Computed values

Compound	Symmetry	Case	Method	Lowest q = 0 optical phonon frequency ν_opt (minus sign if imaginary) [cm⁻¹]
AgCd2GaS4	Pmn21	-	MACE-MPA-0 (machine-learned potential)	39.47
ZrWIr6 intermetallic	P4/mmm, No. 123	-	PET-OMat-S (machine-learned potential)	107.6
chalcopyrite CdGeP2	I-42d	+1% biaxial strain in the (001) plane	HSE06	67.31
In7N3Sb4	R3, No. 146	-	PBEsol	39.47